First-principles data

## ordered Mg<sub>0.5</sub>Cd<sub>0.5</sub>S<sub>0.5</sub>Te<sub>0.5</sub> (P3m1, #156), under uniaxial strain of -0.5% in the [0001] direction
HSE06 hybrid DFT results
strain averaged over the two transverse directions: 0.159 %

## AgZn<sub>2</sub>InO<sub>4</sub> (I-42m, #121), under uniaxial strain of -3% in the [110] direction
r2SCAN meta-GGA results
strain averaged over the two transverse directions: 1.070 %